Crystal & Symmetry & System & Method & Remark & Result \\
\hline
orthorhombic Sc6IrAg5 & Immm & Cd on the Ag site (site 1 of 3), on 1 of 10 sublattice sites & r2SCAN & - & density of states within about 0.4 eV of the Fermi level 0.727 states/eV per atom \\
tetragonal MgLa3In12 & P4/mmm & - & PBEsol & - & density of states within about 0.4 eV of the Fermi level 0.454 states/eV per atom \\
A15 Nb3Sn & - & Au on the Sn site, on 1 of 8 sublattice sites & r2SCAN+SOC & - & density of states within about 0.4 eV of the Fermi level 1.064 states/eV per atom \\
trigonal U2AsN2 & P-3m1 & Si on the As site, 25% Si doping & PBEsol & - & density of states within about 0.4 eV of the Fermi level 1.670 states/eV per atom; spin polarisation near the Fermi level 51.57 %; net spin moment of the cell 9.691 μB; largest spin moment on one atom 1.003 μB \\
Zr2IrCo3 & R-3m & Cu substituting for Ir, 1 in 4 & PBEsol & doubtful: it relaxed to a cell whose proportions differ from the given one's by over 8% & density of states within about 0.4 eV of the Fermi level 1.185 states/eV per atom; spin polarisation near the Fermi level -3.44 %; net spin moment of the cell 1.067 μB; largest spin moment on one atom 0.122 μB \\
Rb2CrF6 & Fm-3m & neutral F vacancy, 36-atom cell & PBEsol & - & density of states within about 0.4 eV of the Fermi level 0.472 states/eV per atom; spin polarisation near the Fermi level 100 %; net spin moment of the cell 9 μB; largest spin moment on one atom 2.005 μB \\
rhombohedral Ag6InAl & R-3 & - & PBEsol & - & density of states within about 0.4 eV of the Fermi level 0.266 states/eV per atom \\
orthorhombic VWMo2Si8 & Cmm2 & - & HSE06 & - & density of states within about 0.4 eV of the Fermi level 0.219 states/eV per atom \\
Hf4PtCu & P2/m & - & r2SCAN & - & density of states within about 0.4 eV of the Fermi level 0.614 states/eV per atom \\
beta1-Cu3Al & - & Cr on the Al site, on 1 of 8 sublattice sites & PBEsol & - & density of states within about 0.4 eV of the Fermi level 0.291 states/eV per atom; spin polarisation near the Fermi level -1.70 %; net spin moment of the cell 3.807 μB; largest spin moment on one atom 3.160 μB \\
monoclinic TaSi2C3 & Cm & W on the Ta site (site 2 of 2), on 1 of 6 sublattice sites & HSE06 & - & density of states within about 0.4 eV of the Fermi level 0.175 states/eV per atom \\
AgMnTiS4 & Imma & Pb substituting for Ag, 1 in 4 & PBEsol & - & density of states within about 0.4 eV of the Fermi level 0.484 states/eV per atom; net spin moment of the cell 0.013 μB; largest spin moment on one atom 3.416 μB \\
trigonal Ti2Si2MoC5 & P3m1 & Mg on the Ti site (site 1 of 2), on 1 of 8 sublattice sites & PBEsol & - & density of states within about 0.4 eV of the Fermi level 0.267 states/eV per atom \\
Pt4Pd4Bi & I4/mmm & neutral H interstitial, 27-atom cell & r2SCAN & - & density of states within about 0.4 eV of the Fermi level 0.876 states/eV per atom \\
trigonal Hf2TaS4Se2 & P-3m1 & - & optPBE-vdW & - & density of states within about 0.4 eV of the Fermi level 0.274 states/eV per atom \\
hexagonal MgAu2Ga & P63/mmc & In on the Ga site, on 1 of 8 sublattice sites & r2SCAN+D3(BJ)+SOC & - & density of states within about 0.4 eV of the Fermi level 0.208 states/eV per atom \\
trigonal Ta6Co12AsP11 & P31m & - & r2SCAN & - & density of states within about 0.4 eV of the Fermi level 0.543 states/eV per atom \\
orthorhombic Cu2In & Cmcm & - & r2SCAN & - & density of states within about 0.4 eV of the Fermi level 0.264 states/eV per atom \\
Ni6AuAg3Sn2 & P3m1 & - & PBEsol & doubtful & density of states within about 0.4 eV of the Fermi level 0.891 states/eV per atom \\
FePt2Ga & I4/mmm & - & r2SCAN-L & - & density of states within about 0.4 eV of the Fermi level 0.579 states/eV per atom; spin polarisation near the Fermi level -57.74 %; largest spin moment on one atom 3.012 μB \\
mitrofanovite Pt3Te4 & R-3m & vanadium on the Pt site (next to 3 Pt and 3 Te), on 1 of 12 sublattice sites & PBEsol & - & density of states within about 0.4 eV of the Fermi level 0.384 states/eV per atom \\
tetragonal La2Rh4InSn3 & P-4m2 & neutral missing Rh atom (site 3 of 3), cell size N_atoms = 30 & HSE06 & - & density of states within about 0.4 eV of the Fermi level 0.530 states/eV per atom \\
hexagonal Y2Ni12P7 & P-6 & S on the P site (3-fold site), on 1 of 14 sublattice sites & GAM & - & density of states within about 0.4 eV of the Fermi level 0.569 states/eV per atom \\
orthorhombic TaNbMoAl9 & Fmm2 & - & r2SCAN-L & - & density of states within about 0.4 eV of the Fermi level 0.316 states/eV per atom \\
rhombohedral HfTi7C4N4 & R3m & - & optB88-vdW & - & density of states within about 0.4 eV of the Fermi level 0.306 states/eV per atom \\
monoclinic MgScNb2N4 & P2/m & O on the N site (next to 2 Mg, 3 Nb and 1 Sc), on 1 of 16 sublattice sites & AM05 & doubtful: the cells may differ in a second way, such as a distortion that only some of them made, so their differences needn't come from the stated change & density of states within about 0.4 eV of the Fermi level 0.226 states/eV per atom \\
orthorhombic Ta2WGe6 & C222 & Bi on the Ge site (next to 5 Ge, 2 Ta and 3 W), on 1 of 24 sublattice sites & LDA & - & density of states within about 0.4 eV of the Fermi level 0.364 states/eV per atom \\
tetragonal FePd9Sn2 & P4/mmm & - & MVS & - & density of states within about 0.4 eV of the Fermi level 0.498 states/eV per atom; spin polarisation near the Fermi level -15.66 %; largest spin moment on one atom 3.560 μB \\
tetragonal SrPdSn3 & I4mm & - & r2SCAN+SOC & - & density of states within about 0.4 eV of the Fermi level 0.307 states/eV per atom \\
monoclinic Cu6Zn5Al & C2/m & Mn on the Cu site (next to 1 Al and 7 Zn), on 1 of 18 sublattice sites & PBEsol & - & density of states within about 0.4 eV of the Fermi level 0.273 states/eV per atom; spin polarisation near the Fermi level -13.94 %; net spin moment of the cell 3.549 μB; largest spin moment on one atom 3.212 μB \\
Y2Ir3Si5 & C2/c & - & optPBE-vdW & - & density of states within about 0.4 eV of the Fermi level 0.366 states/eV per atom \\
Cu2SiGeO6 & Pmm2 & - & PBEsol+SOC & - & density of states within about 0.4 eV of the Fermi level 0.408 states/eV per atom \\